Calculated properties

At the r2SCAN meta-GGA level, V segregant at the N-terminated Cu(111)/WC-type TaN(0001) coincidence interface (area per solute 0.66 nm², supercell with 4:3 surface cells, rotation angle 30°, in-plane strains in TaN of -0.6% and -0.6%) (remark: this method missed its lab check; an idealized interface, with no sites tried inside the TaN; the two sides sheared, so it depends on the coverage; the fracture surfaces are metastable) shows a change in ideal work of separation per segregant atom, Rice-Wang thermodynamic model, segregant on the Cu fracture surface (negative if embrittling) of 2.68 eV and a ΔW_sep (solute on the Cu fracture surface) of 0.65 J/m^2.